formula; symmetry; system; method; remark; gallium-69 contact hyperfine constant [MHz]; dipolar hyperfine coupling T(⁶⁹Ga) (A∥ = A_iso + 2T) [MHz]
wurtzite gallium mononitride; P63mc, No. 186; nitrogen–gallium divacancy (V_N–V_Ga), charge +1, spin 1/2, about C1 symmetry, nucleus: Ga with 4 N at 1.93 to 1.95 Å, 1.93 Å from the atom with the most spin; PBEsol on HSE06 geometries; the isotropic part lacks core polarization; -75.1; 3.50